DFT results

rev-vdW-DF2 gives ZrW$_{2}$MoSe$_{7}$S (Pm) a R(589 nm) of 40.15 %, a real refractive index (589 nm) of 4.235, a real refractive index (193 nm) of 1.656 and an imaginary refractive index (193 nm) of 2.200.